Calculated properties

[scalar-relativistic PBE0] carbon–calcium neutral-atom pair in isolation, lowest electronic state found, head-on collision, by centre-of-mass energy (remark: not checked against measurements): distance of closest approach r0 at E = 1000 eV = 0.3209 Å, distance of closest approach r0 at E = 3000 eV = 0.1922 Å
[r2SCAN+rVV10] a (110) superlattice of perovskite SrTiO3 and SrHfO3, 1 and 1 cation planes in turn, stress-free, space group P21 (remark: not checked against measurements): avg. bond distance for Sr = 2.726 Å, minimum Sr bond distance d_min = 2.517 Å, CN_eff(Sr) = 9.7, maximum displacement of strontium atoms from their ideal sites = 0.11 Å, avg. bond distance for Hf = 2.061 Å, minimum Hf bond distance d_min = 2.039 Å
[ωB97M-V//ωB97X-D3(BJ)] gaseous Nb(OEt)2⁺, triplet, cation of: diethoxoniobium (remark: the singlet is spin-contaminated, so the true gap is probably about twice this): ΔE(triplet → singlet) excluding zero-point energy = 0.35 eV
[HSE06-D3(BJ)//r2SCAN+rVV10] a-Si₃N₄ (4.3 F nm⁻², 4.3 NH nm⁻²), etch step (*N)SiF3 + H(g) → *N• + SiHF3(g) (H• breaking the last Si-N back bond, from the Si side; once the site has reacted with 2 HF), at a site with one Si that starts bonded to F at 1.57, F at 1.58, F at 1.58 and N at 1.67 Å, whose 1.67 Å bond breaks, 1.16 nm² cell (remark: not checked against measurements; its edge-sharing tetrahedra may be unusually reactive; one patch of a glass that a learned potential made; one site of one small amorphous model; the surface is metastable, as it has a lower form): net energy change from isolated reactants to isolated products = 1.31 eV, energy change on forming the adsorbed products from the separated reactants = 0.89 eV, desorption energy of the gas-phase product = 0.42 eV
[PBEsol] lutetium-doped wurtzite GaN (16.7% of cation sites), (0001) film at -3% biaxial strain, one quasi-random Ga40Lu8N48 cell (remark: not checked against measurements): √(C33^D/ρ) = 6.91 km/s
[RPA@r2SCAN on r2SCAN+rVV10 geometries] polar orthorhombic (Pca21) HfO2, (001) film at 0% biaxial strain, uniform polarization reversal with the polar and spacer layers swapping roles (remark: not checked against measurements): barrier height for polarization switching = 88.4 meV per formula unit
[RPBE on r2SCAN geometries] Ir (Fm-3m), interstitial C at the intrinsic stacking fault on (111) (remark: not checked against measurements): minimum segregation energy over the fault sites (E_seg < 0 when bound) = 0.143 eV, ΔE_seg (most favorable site near the fault, negative = segregation favored) = 0.014 eV
[transition-state theory on r2SCAN+rVV10] a-Al₂O₃ slab with 7.2 surface OH per nm², reaction O-H* + Ru(EtCp)2 → O-Ru(EtCp)* + EtCpH (Ru(EtCp)2 = bis(ethylcyclopentadienyl)ruthenium) at a full inhibitor layer of ethanol (bound by EtOH + OH* → C2H5O* + H2O; 5.4 per nm²), less one molecule per cell,, 1.11 nm² cell, gas at 10 Pa (remark: not checked against measurements; no saddle was found; one patch of a glass that a learned potential made; the products lie above the transition state; the slab has a lower form; with estimated vibrations): log10(r_net / s⁻¹) per site at 150 °C, competing reactions neglected = -22.0, log10(r_net / s⁻¹) per site at 250 °C, competing reactions neglected = -18.2, log10(r_net / s⁻¹) per site at 350 °C, competing reactions neglected = -15.7
[RPBE on rescaled r2SCAN geometries] elemental ruthenium (#194), isolated 0.64 nm thick (0001) slab, 3 atomic layers, with 7.9 N atoms/nm² adsorbed in an ordered layer on the top face, 300 K, current along [11-20] (remark: not checked against measurements): ballistic conductance normalised to width = 11.3 G₀/nm, conductance per unit cross-section in the ballistic limit = 1.36 ×10¹⁵ S/m², ratio of ballistic conductance per cross-sectional area to that of the bulk = 0.947, fraction of bulk conductivity at the same constant scattering time = 0.537, ballistic conductance normalised by that of the bare film for the same transport direction = 0.845
[RPBE on rescaled r2SCAN geometries] Rh (Fm-3m), free-standing 1.14 nm thick (100) film, 6 atomic layers, with 6.9 N atoms/nm² adsorbed in an ordered layer on the top face (remark: not checked against measurements): [E(slab + n N) − E(slab) − (n/2) E(N₂)]/n without ZPE = -0.11 eV
[rev-vdW-DF2] reaction Mo(N(CH3)2)3(NH)* → Mo(HN(CH3)2)(N(CH3)2)2N* on Mo/N-terminated β-Mo2N(001) (remark: this method missed its lab check): activation barrier relative to the adsorbed reactant = 1.42 eV
[r2SCAN + spin-orbit coupling] bismuth iodide Bi₉I₂ (#11), r2SCAN structure, axes b < a < c (remark: without dispersion, so weakly bound layers or chains may lie too far apart): ρ×λ figure of merit (constant mean free path, from the isotropic average of the conductivity tensor) = 63.1 ×10⁻¹⁶ Ω m²
[RPBE at r2SCAN's lattice] alpha-quartz SiO2 (P3221), B on Si's site next to interstitial Li, charge 0, C1 but nearly C2 symmetry: ⟨d(B–O)⟩ over 2 O neighbors of the defect B = 1.449 Å
[rev-vdW-DF2] Ir(cyclo[CCHCHCHCH])(CO)2 adsorbed on Si-terminated IrSi(011) (axes b < a < c): shortest interfacial Ir–Si bond, adsorbate Ir to surface Si = 2.42 Å, shortest bond from adsorbate Ir to surface Ir = 2.79 Å, shortest interfacial C–Ir bond, adsorbate C to surface Ir = 2.11 Å, shortest interfacial C–Si bond, adsorbate C to surface Si = 1.95 Å, maximum Ir-C bond length within the adsorbate = 2.17 Å, largest C-C bond length inside the adsorbate = 1.54 Å
[LAK + Boltzmann transport with a constant relaxation time] BaSn5 (P6/mmm), r2SCAN structure (remark: the same calculation in r2SCAN missed its lab check on Hall coefficients for a constant mean free path; so anisotropic that a polycrystal's value can lie far from the mean): initial slope dρ_H/dB of the ordinary Hall resistivity for B ∥ a at 295 K (negative if electron-like) = 1.80 ×10⁻¹⁰ m³/C, ordinary part of the weak-field Hall coefficient at 295 K for H//c (RH < 0 if electron-like) = -0.963 ×10⁻¹⁰ m³/C, directional mean of the ordinary Hall coefficient for ωcτ ≪ 1 at 295 K (RH < 0 for electrons) = 0.882 ×10⁻¹⁰ m³/C
[transition-state theory on r2SCAN+rVV10] clean Mo(110), reaction BuSH → C4H9S* + H* (by C-H scission; BuSH = butanethiol), 1.12 nm² cell, gas at 10 Pa (remark: this method missed its lab check on sticking probabilities; with estimated vibrations): log₁₀ of the Arrhenius prefactor for the surface reaction starting from the adsorbed state, in s⁻¹, at 250 °C = 12.3, log10(k/s⁻¹) from the adsorbed state at 250 °C = 6.8
[LAK on r2SCAN geometries] InGaZnO₄ (amorphous), O atom (bonded to 2 Ga and 1 Zn; 2.79 Å from the defect) at an O vacancy holding one H (charge +1; as H on metal; the missing O was bonded to 3 In and 1 Ga; nearest metals In at 2.1 Å, In at 2.2 Å, Ga at 2.3 Å, In at 2.3 Å and Ga at 3.3 Å) (remark: such values missed their lab check; a learned potential made the glass): ¹⁷O quadrupolar coupling constant C_Q = 5.12 MHz
[ωB97M-V//ωB97X-D3(BJ)] gaseous Al(tBu)3, name: tris(tert-butyl)aluminium (remark: not checked against measurements): adiabatic electron affinity = 0.24 eV, anion VDE = 0.86 eV
[r2SCAN] H_i in a-In-Ga-Zn-O (In:Ga:Zn = 1:3:2) (remark: a learned potential made the glass; not checked against measurements; the RPA puts such levels lower in energy; some of its traps are shallow in r2SCAN, and may ionise in a larger cell): σ over samples of E(+1/-1), each charge state at its most stable site = 0.20 eV
[r2SCAN with semicore states] a-InGaZnO (In:Ga:Zn = 2:2:1), O atom (bonded to 1 In and 2 Ga at 1.89 to 2.07 Å), defect-free, quenched sample 5 (remark: such values missed their lab check; a learned potential made the glass): ¹⁷O quadrupolar coupling constant C_Q = 3.51 MHz
[r2SCAN+rVV10//rev-vdW-DF2] reaction Ni(iPr-amd)2* → Ni(iPr-amd)* + iPr-amd* on Si-terminated NiSi2(111), iPr-amd: N,N'-diisopropylacetamidinate (remark: the same calculation in rev-vdW-DF2 missed its lab check; the path may rise further; only an estimate, as no saddle converged): activation barrier relative to the adsorbed reactant = 1.89 eV, TS energy vs. gas-phase reactant = -1.46 eV
[HSE06] amorphous Al2O3 on amorphous InGaZn4O7, O atom (bonded to 1 H at 0.98 Å and 2 Al at 1.82 to 1.91 Å; bonded to the added H; 1.8 Å into the amorphous Al2O3 from the interface) at an O vacancy with added 2 H (charge +4; 1.6 Å into the amorphous Al2O3 from the interface) in a stack (remark: one small model of the interface; includes a wider rearrangement of the stack; atoms move off their sites; the passivant doesn't stay bonded at the defect): q_O (IAO, ground state) = -0.78 e
[CCSD(T)//ωB97X-D3(BJ)] the gas-phase dissociation AlMeI → AlI + CH3 (remark: not checked against measurements): energy required to break the bond at T = 0 K = 1.48 eV
[r2SCAN-D4/SMD//B3LYP-D4] the aqueous cleavage of the Si-O bond of SiF3-OSO2OH (a cluster model of SiO2 in sulfuric acid) by H3PO4, 3 further explicit waters, etchant at 1 mol/L, associative path (remark: this method missed its lab check): ΔG of the reactant complex vs. separated reactants (25 °C) = -49.2 kJ mol⁻¹, G(TS1) − G(separated reactants) for Si–O formation at 25 °C = -36.2 kJ mol⁻¹, relative free energy ΔG of the adduct IM1 at 25 °C (separated reactants taken as zero) = -61.5 kJ mol⁻¹, free energy of the second transition state (formation of the Si–O bond) relative to the isolated reactants at 25 °C = -45.3 kJ mol⁻¹, G_rel of intermediate 2 (adduct, 25 °C, reference: reactants at infinite separation) = -72.0 kJ mol⁻¹, G_rel of the 3rd TS (Si–O bond scission with H transfer, T = 25 °C, zero at isolated reactants) = -39.4 kJ mol⁻¹